Q: What does HSE06 give for Co_{Si} in diamond cubic silicon in Fd-3m, #227 (charge -1, spin 1, about Cs symmetry, nucleus: Si with 1 Co at 2.31 Å and 3 Si at 2.34 to 2.35 Å, 2.31 Å from the atom with the most spin)?
A: The Voronoi spin population of the atom is 0.053 electrons, the PAW-sphere s spin population of the atom is 0.002 electrons, the p-orbital spin population in the atom's PAW sphere is 0.004 electrons and the d-orbital spin population in the atom's PAW sphere is 0.002 electrons.